Computed values

Compound	System	Theory	Remark	Result
vacuum-separated HfO2 (110) slab containing 7 cation planes and constructed from the tetragonal structure (space group P42/nmc)	indexed on a 3.6 × 3.6 × 5.2 Å cell, bare, held to its symmetry	PBEsol on r2SCAN+rVV10 geometries	not checked against measurements; keeps its phase only while its symmetry is held	E_surf (mean of both faces) 1.86 J/m²; E − E(bulk monoclinic P21/c) 566.8 meV per cation; absolute difference in E_vac between the top and bottom surfaces 0.00 eV
free-standing (-101) slab of monoclinic (P21/c) ZrO2 with 8 cation layers	at +1.5% biaxial strain, bare	one-shot HSE06 on r2SCAN+rVV10 orbitals and geometries	not checked against measurements	E_surf (mean of both faces, relative to the equally strained crystal) 1.29 J/m²; energy relative to the unstrained bulk monoclinic (P21/c) phase 391.6 meV per cation; parent-crystal energy at the film's strain, referenced to the bulk monoclinic P21/c phase at zero strain 25.8 meV per cation
isolated slab with 6 metal-atom layers built from bulk ferroelectric Pca21 Hf0.5Zr0.5O2 in the (001) orientation	polar axis c, Hf and Zr in alternate planes, with 3 H2O taken up on each face and 1 × (H⁺ taken off on the positive face and H⁺ added on the negative face) per 26 Å² cell	r2SCAN on r2SCAN+rVV10 geometries	not checked against measurements	E_surf (mean of both faces, relative to the crystal and free H2O at 0 K) -0.56 J/m²; E_form from bulk monoclinic P21/c and free molecular H2O at 0 K -99.2 meV per cation; parent bulk phase energy with the monoclinic (P21/c) bulk set to zero 55.3 meV per cation